{"compound": "SiO2/Si(001)", "system": "Si atom (bonded to 1 N at 1.83 Å and 3 Si at 2.36 to 2.45 Å; bonded to the added N; 1.9 Å into the Si from the interface) at a Si dangling bond (backed by three Si, a model of the Pb1 centre) with N in place of the Si (charge 0; 1.2 Å into the Si from the interface) in a stack", "method": "PBEsol ΔSCF on HSE06 geometries", "remark": "atoms' shifts narrowly missed their lab check; one small model of the interface; the frozen core made Si's shifts 12% too large in test molecules", "Si 2p core-level shift relative to the mean binding energy inside defect-free Si [eV]": 0.79, "Si 2p initial-state shift with respect to the average binding energy in the interior of the silicon without the defect [eV]": 0.65, "screening contribution to the Si 2p binding-energy shift with respect to the average inside the silicon without the defect [eV]": 0.14}